Calculated properties

At the HSE06 + one-dimensional multiphonon theory level, F on O's site next to interstitial H in monoclinic HfO2 (P21/c) (on the O site with 4 Hf neighbours at a mean 2.20 Å, net spin 1 μB at charge -1 and 0 μB at charge -2, in a metastable form at charge -1) (remark: it has rearranged away from the named sites; one charge is never the lowest (negative U); such values missed their lab check badly, and real capture can be far faster) shows a direct multiphonon capture cross-section at 300 K (electron capture at charge -1) of 1.6e-16 cm², a direct multiphonon capture cross-section at 150 K (electron capture at charge -1) of 3.1e-17 cm², a direct multiphonon capture cross-section at 450 K (electron capture at charge -1) of 3.5e-16 cm², a direct multiphonon capture coefficient at 300 K (electron capture at charge -1) of 1.5e-09 cm³/s and an activation energy of the capture cross-section near 300 K (electron capture at charge -1) of 0.05 eV.

At the DD-r2SCAN + one-dimensional multiphonon theory with HSE06 coupling level, Ag on Si's site in 4H-SiC (P63mc) (on the hexagonal site of Si, net spin 3 μB at charge 0 and 2 μB at charge -1) (remark: the spin is unsure; other routes probably dominate; such values missed their lab check badly, and real capture can be far faster) shows a direct multiphonon capture cross-section at 300 K (hole capture at charge -1) of 1.7e-24 cm².

At the HISS + one-dimensional multiphonon theory with HSE06 coupling level, N_Si in beta-silicon nitride (net spin 0 μB at charge -1 and 1 μB at charge -2) (remark: other routes probably dominate; such values missed their lab check badly, and real capture can be far faster) shows a direct multiphonon capture cross-section at 300 K (hole capture at charge -2) of 4.9e-19 cm².

According to DD-r2SCAN + one-dimensional multiphonon theory with HSE06 coupling, Mn_Ga in GaN (gallium(III) nitride) (net spin 4 μB at charge 0 and 5 μB at charge -1) (remark: from an extrapolated curve; other routes probably dominate; such values missed their lab check badly, and real capture can be far faster) has a direct multiphonon capture cross-section at 300 K (hole capture at charge -1) of 4.6e-20 cm².

According to HISS + one-dimensional multiphonon theory with HSE06 coupling, Ag_Ga in InGaZnO4 (IGZO) (P2/m) (with its cations ordered, net spin 1 μB at charge +1 and 0 μB at charge 0) (remark: other routes probably dominate; such values missed their lab check badly, and real capture can be far faster) has a direct multiphonon capture cross-section at 300 K (electron capture at charge +1) of 2e-22 cm² and a direct multiphonon capture cross-section at 300 K (hole capture at charge 0) of 5.4e-17 cm².